First-principles data

amorphous SiO2 with 4.1 OH per nm², reaction O-H* + Al(iBu)3 → O-Al(iBu)2* + isobutane (Al(iBu)3 = triisobutylaluminium) at a full inhibitor layer of (dimethylamino)trimethylsilane (bound by SiMe3(NMe2) + H* → SiC3H9* + C2H7N; 2.8 per nm²), 1.45 nm² cell | rev-vdW-DF2//r²SCAN+rVV10 (remark: not checked against measurements; one patch of a glass that a learned potential made; the slab has a lower form) | transition-state level, with the zero of energy at the separated reactants: 1.25 eV | Ea from the adsorbed state: 1.92 eV | ETS(inhibited) − ETS(uninhibited), each at its best site: 2.18 eV | reaction energy to the adsorbed products, relative to the separated reactants: -1.67 eV | overall reaction energy, separated reactants to separated products: -1.26 eV
bare W(110), reaction Ta(NtBu)(NMe2)3 → Ta(NtBu)(NMe2)2* + NMe2* (Ta(NtBu)(NMe2)3 = (tert-butylimido)tris(dimethylamido)tantalum) at a full inhibitor layer of butanethiol (bound by BuSH → C4H9S* + ½ H2; 6.1 per nm²), 1.48 nm² cell | rev-vdW-DF2//r²SCAN+rVV10 (remark: not checked against measurements; from a constrained structure, not a true saddle) | transition-state level, with the zero of energy at the separated reactants: 8.66 eV | Ea from the adsorbed state: 9.18 eV | ETS(inhibited) − ETS(uninhibited), each at its best site: 12.38 eV
amorphous HfO2 with 6.7 F per nm², reaction Mo(CO)6 → Mo(CO)5* + CO, 1.19 nm² cell | HSE06-D3(BJ)//r²SCAN+rVV10 (remark: r2SCAN+rVV10 missed its lab check on barriers; one patch of a glass that a learned potential made; the slab has a lower form) | transition-state level, with the zero of energy at the separated reactants: 0.47 eV
clean Ru(0001) surface, reaction Hf(MeCp)2Me2 → Hf(MeCp)Me2* + MeCp* (Hf(MeCp)2Me2 = dimethylbis(methylcyclopentadienyl)hafnium) at a full inhibitor layer of aniline (bound by aniline → C6H6N* + ½ H2; 1.9 per nm²), lateral cell area: 1.57 nm² | optB88-vdW//r²SCAN+rVV10 (remark: not checked against measurements; from a constrained structure, not a true saddle; other bonds change too) | transition-state level, with the zero of energy at the separated reactants: 0.49 eV | Ea from the adsorbed state: 1.61 eV | ETS(inhibited) − ETS(uninhibited), each at its best site: 2.52 eV
bare TiN(100), reaction Ru(tmm)(CO)3 → Ru(tmm)(CO)2* + CO* (Ru(tmm)(CO)3 = tricarbonyl(trimethylenemethane)ruthenium) at a full inhibitor layer of 1,3-diisopropylimidazol-2-ylidene (bound by IiPr → C9H15N2* + ½ H2; 1.7 per nm²), 1.78 nm² cell | r²SCAN+rVV10 (remark: not checked against measurements; from a constrained structure, not a true saddle) | transition-state level, with the zero of energy at the separated reactants: 0.13 eV | ETS(inhibited) − ETS(uninhibited), each at its best site: 0.90 eV
bare Cu(111), reaction HfCl4 → HfCl3* + Cl* at a full inhibitor layer of pinacolborane (bound by HBpin → BC6H12O2* + ½ H2; 2.7 per nm²), less one molecule per cell,, 1.48 nm² cell | r²SCAN+rVV10 (remark: not checked against measurements; an unconfirmed saddle; the inhibitors move aside, over an unknown barrier) | transition-state level, with the zero of energy at the separated reactants: -1.37 eV | Ea from the adsorbed state: 0.25 eV | ETS(inhibited) − ETS(uninhibited), each at its best site: -0.26 eV
amorphous Al2O3 with 7.2 OH per nm², reaction Ru(acac)3 → Ru(acac)2* + acac* (Ru(acac)3 = tris(acetylacetonato)ruthenium), 2.22 nm² cell | optB88-vdW//r²SCAN+rVV10 (remark: r2SCAN+rVV10 missed its lab check on barriers; one patch of a glass that a learned potential made; the slab has a lower form) | transition-state level, with the zero of energy at the separated reactants: 0.28 eV | largest barrier from a minimum on the path itself: 2.04 eV
clean Mo(110) surface, reaction Ta(NtBu)(NMe2)3 → Ta(NtBu)(NMe2)2* + NMe2* (Ta(NtBu)(NMe2)3 = (tert-butylimido)tris(dimethylamido)tantalum) at a full inhibitor layer of (dimethylamino)trimethylsilane (bound by SiMe3(NMe2) → SiC5H14N* + ½ H2; 2.0 per nm²), less one molecule per cell,, lateral cell area: 1.54 nm² | r²SCAN+rVV10 (remark: not checked against measurements) | transition-state level, with the zero of energy at the separated reactants: -1.81 eV | Ea from the adsorbed state: 0.82 eV | ETS(inhibited) − ETS(uninhibited), each at its best site: 2.08 eV | reaction energy to the adsorbed products, relative to the separated reactants: -2.38 eV